1. 4H-SiC(0001), with one OH on each top Si atom, ordered monolayer of the aminosilane C8H21NSi (O-H* + R-SiMe2(NMe2) → O-SiMe2R* + HNMe2, R = butyl): optB88-vdW on rev-vdW-DF2 geometries (remark: not checked against measurements; on the hexagonally stacked one of this polytype's two terraces; a small difference, which magnifies errors; at one density or more, the reference surface relaxed to a lower form) differential reaction energy per molecule from 2.44 to 3.05 molecules/nm² (negative = favorable) -0.7 eV
2. nonpolar layered hexagonal Al0.75Sc0.25N with its layers held flat and beryllium substituting for 8.33% of the cations and oxygen for 8.33% of the anions, stress-free, one quasi-random Al32Sc12Be4N44O4 cell: HSE06 on r²SCAN+rVV10 geometries (remark: not checked against measurements) total energy relative to the wurtzite structure 119.3 meV per formula unit
3. amorphous multicomponent oxide with In, Ga and Zn cations in a mole ratio of 2:1:3, Zn atom (neighbours O at 1.94, 1.95, 1.97 and 2.06 Å; nearest metal In at 3.06 Å; 2.56 Å from the defect) at an O vacancy with one H 2.1 Å away (charge 0; as H on metal; the missing O was bonded to 2 In, 1 Ga and 1 Zn; the metals nearest to the vacant site are In at 1.7 Å, In at 1.8 Å, Ga at 2.5 Å, Zn at 2.6 Å and Zn at 3.2 Å): HSE06 on r²SCAN geometries (remark: not checked against measurements; a learned potential made the glass; the isotropic part lacks core polarization; this form is never the stable one in HSE06) isotropic HFCC of ⁶⁷Zn -7.0 MHz, principal value of A(⁶⁷Zn) with the smallest magnitude -5.9 MHz, intermediate-magnitude principal value of the ⁶⁷Zn hyperfine tensor -7.5 MHz, principal value of A(⁶⁷Zn) with the largest magnitude -7.6 MHz
4. clean Rh(111), C atom (in C2H6Al; bonded to 3 H and Al, and to Rh of the surface) of the adsorbed product of the step AlMe3 → AlMe2* + Me*, coverage 1.01 per nm²: r²SCAN+rVV10 (remark: the product may have lower forms) interatomic distance between bonded C and H atoms 1.10 Å, interatomic distance between bonded C and Al atoms 2.29 Å, C–Rh bond length to the surface 2.16 Å, perpendicular height above the outermost heavy atom of the adsorbate-free substrate 2.3 Å
5. clean (001)-oriented monoclinic HfO2 surface, C atom (bonded to 3 H and C, and to Hf of the surface; one of 2 alike) of intact adsorbed ZnEt2, coverage 0.95 per nm²: HSE06 ΔSCF on r²SCAN+rVV10 geometries (remark: its lab check passed, but had no case like this; the surface is metastable, as it has a lower form) C 1s core ionization energy (relative to the vacuum level of the surface with no adsorbate, calibrated using one experimental peak) 290.63 eV
6. amorphous InGaZnO4 with a surface OH density of 6.9 nm⁻², band of the symmetric Si-C stretch of CH3 bonded to Si (one mode per cell) at the reacting site before the step O-H* + O-SiMe2(NMe2)* → (O)2SiMe2* + HNMe2 (earlier: SiMe2(NMe2)2 binds at O-H and loses NMe2 as HNMe2), 1.2 nm² cell: r²SCAN+rVV10 (remark: not checked against measurements; one small patch, and a learned potential made the glass) out-of-plane IR intensity per cell 1.1 km/mol
7. gas-phase oxygen transfer Rh(MeCp) + N2O → RhO(MeCp) + N2: ωB97X-D3(BJ) newly formed Rh–O bond distance in product 1 1.71 Å, BO_Mayer(Rh–O) of the new bond in product 1 1.70, partial atomic charge (Hirshfeld) on Rh in product 1 0.36 e
8. interstitial O near the interface of amorphous Al2O3 on amorphous InGaZn4O7, 4.4 Å into the amorphous Al2O3 from interface 1, bonded to 3 Al at charge +2, bonded to 4 Al at charge -2: HISS (remark: one site in one model; a metastable level in HSE06; the defect moves or rebonds away from this site; the same calculation in HSE06 missed its lab check) trap energy E_T − E_V for the 0/-1 transition, with respect to the a-InGaZn4O7 valence band 2.97 eV
9. Ga7AlAs8 (#216), nickel on the aluminum site (Ni(Al)), an ordered alloy: r²SCAN with HSE06 band edges (remark: this method missed its lab check on levels) ZPL position for electron capture by a center of charge 0 0.98 eV
10. P-4m2 Si3Ge with 3.8×10²⁰ B atoms/cm³ occupying 1.04% of the Si positions, ordered alloy, periodic array of neutral dopants, site beside 4 Si, at the undoped r2SCAN lattice, site symmetry -42m, no spin-orbit coupling: TASK on r²SCAN geometries (remark: not checked against measurements; another form is close in energy, and other methods may prefer it) scattering potential of the dopant for valence band holes (product of cell volume and r.m.s. matrix element, wave vector change 0.49 Å⁻¹, 0.25 eV from the band edge) 15 eV Å³
11. O_i near SiO2 on polar-face 4H-SiC (model 3), 4.6 Å into the 4H-SiC from interface 1, the Si face, (0001), of 4H-SiC against SiO2, bonded to 1 C + 1 Si at charge 0, bonded to 3 Si at charge -2: TASK (remark: one site in one model; shallow levels aren't counted) stable charge state q at E_F = E_V (4H-SiC) 0.00 e, q at E_F = E_CBM (4H-SiC) -2 e
12. cubic Y2O3 (Ia-3), Zr on Y's site next to a vacancy of O, charge 0, spin 1/2, on the Y site with 6 O at a mean 2.28 Å, about C1 symmetry, nucleus: Y with 5 O at 2.22 to 2.35 Å, 3.76 Å from the atom with the most spin: PBEsol on HSE06 geometries (remark: the isotropic part lacks core polarization) isotropic part of the ⁸⁹Y hyperfine tensor -15.6 MHz, A_dip(⁸⁹Y) (A∥ = A_iso + 2A_dip) -1.49 MHz
13. cubic GaAs, gallium–gallium defect pair (Ga(As)–Ga(As)), charge +1, spin 1/2, about Cs symmetry, nucleus: As with 4 Ga at 2.44 to 2.47 Å, 4.18 Å from the atom with the most spin, mean of 2 alike: HSE06 (remark: the ground state is unsure; the isotropic part lacks core polarization; in a test radical the isotropic part was over 25% off the all-electron value) ⁷⁵As isotropic hyperfine coupling constant a_iso 22.9 MHz, axial hyperfine interaction parameter b for ⁷⁵As (where A∥ = a + 2b) 18.9 MHz
14. Se_N at an interfacial N dangling bond with three Al back-bonds in Al2O3/Al0.25Ga0.75N(0001), 1.3 Å into the Al0.25Ga0.75N from interface 2, the N face, (000-1), of Al0.25Ga0.75N against Al2O3: r2SCAN (remark: one site in one model; not checked against measurements) passivation reaction energy (negative if exothermic) exchanging atoms with trigonal Se and N2 molecules (Fermi level at mid-gap of Al0.25Ga0.75N) 0.06 eV
15. sixfold-coordinated site on the α-AlF3 (01-12) surface, ligand transfer F* + Zn(C2H5)2 → C2H5* + ZnF(C2H5), which hands C2H5 to a top Al atom (originally bonded to 6 F), 1.92 nm² cell: RPBE//r²SCAN+rVV10 (remark: not checked against measurements) E_ads before reaction (negative = bound) 0.34 eV, E_rxn, isolated reactants to isolated products 0.94 eV
16. ferroelectric LiTaO3 (R3c), Rh on Li's site: DD-RSH-CAM (remark: a further charge may be stable) most positive thermodynamically stable charge state 5 e, minimum stable charge state -2 e
17. reaction NH3* + I* → NH2* + HI* on Mo(321) precovered with 6.3 I per nm², 1.11 nm² cell: rev-vdW-DF2 r(N···H) of the scissile bond in the transition structure 1.48 Å, forming H-I bond distance at the TS 1.81 Å, TS imaginary mode frequency with a frozen slab (absolute value) 654 1/cm, net atomic Bader charges summed over the adsorbate in the transition state -0.56 e, zero-point vibrational energy correction to the forward reaction barrier -0.18 eV
18. Si(111), with one H on each top Si atom, after 5.2 exchanges per nm² of H for F, one impact of a neutral 25 eV Ar atom, incident along the normal, on a line that passes 1.28 Å from F 1.6 Å above the top and 1.25 Å from Si 0.1 Å below the top, slab at 0 K: r²SCAN molecular dynamics (remark: one trajectory, not a mean) maximum recoil energy of any H target atom 0.17 eV
19. *SiCl2I → *SiClI + *Cl on the Co/Si-terminated CoSi2(110) facet: harmonic transition-state theory on optB88-vdW//rev-vdW-DF2 (remark: the same calculation in rev-vdW-DF2 missed its lab check on barriers) log10(k_1/s⁻¹), forward step, T = 200 °C 8.7, log10(k_1/s⁻¹), forward step, T = 300 °C 9.4, log10(k_1/s⁻¹), forward step, T = 400 °C 9.9, log10 of the reverse rate constant in s⁻¹ at 300 °C, per site at unit coverages 10.8
20. a-In-Ga-O (cation ratio In:Ga = 3:1), O atom (bonded to 2 In and 1 Ga at 1.83 to 2.15 Å), defect-free, quenched sample 8: r2SCAN (remark: such values missed their lab check; a learned potential made the glass) ¹⁷O NMR quadrupolar coupling parameter C_Q 5.96 MHz, electric-field-gradient (EFG) asymmetry η 0.28
21. amorphous multicomponent oxide with In, Ga and Zn cations in a mole ratio of 4:1:1, In atom (with a share of the trapped electrons; neighbours O at 2.10, 2.13, 2.18 and 2.47 Å; H at 2.29 Å; nearest metal In at 3.18 Å; 1.85 Å from the defect) at an O vacancy holding one H (charge -1; as H on metal; the missing O was bonded to 4 In; nearest metals In at 1.9 Å, In at 1.9 Å, In at 2.2 Å, In at 2.7 Å and In at 3.9 Å): HSE06 ΔSCF on r²SCAN geometries (remark: not checked against measurements; a learned potential made the glass; it may ionize in a larger cell; metals trap two of the electrons, and in HSE06 such forms are almost never as stable as charge +1; without the cell's charged background, about 0.2 eV higher per unit of positive charge) In 3d chemical shift in binding energy, referenced to the average of all In sites in the defect-free film -0.23 eV
22. amorphous Zn2SiO4, reaction Si-O + NH3 → Si-NH2 + H-O of one molecule with one Si-O bond, at one 1.65 Å bond picked for a low product, with the attacked Si bonded to 4 O, and the leaving O to 1 Si and 2 Zn at angles of 119° and 123° to the bond: PBE0-D3(BJ) on r²SCAN+rVV10 geometries (remark: barely checked against measurements; a learned potential made the glass; other bonds change too; probably about 0.2 eV too low, to judge by coupled cluster on molecules; the search is unsure in glasses with a metal; includes the molecule's move from another atom, where it may react more easily) E_a (from the molecule's lowest state next to the bond) 0.38 eV
23. clean Ge(100)-p(2×2) surface with asymmetric dimers, C atom (bonded to 3 H and C; one of 3 alike) of intact adsorbed GaEt3, coverage 0.78 per nm²: HSE06 ΔSCF on r²SCAN+rVV10 geometries (remark: its lab check passed, but had no case like this; at best metastable, as a reacted form is lower) C 1s core ionization energy (relative to the vacuum level of the surface with no adsorbate, calibrated using one experimental peak) 288.88 eV
24. cubic zinc-blende Al0.75Sc0.25N with 8.33% of the cations substituted by Ca and 8.33% by Zr, stress-free, one quasi-random Al28Sc12Zr4Ca4N48 cell: r²SCAN+rVV10 (remark: not checked against measurements) a-axis lattice parameter 4.611 Å